First-principles data

Crystal  Space group  Functional  Volume [Å³/atom]
Pd6HfSc  P4/mmm  r2SCAN  15.7